We ran PBE on orthorhombic In$_{4}$PAs$_{2}$Sb (Amm2) (remark: doubtful) and found that its Debye temperature from elastic constants is 228.1 K.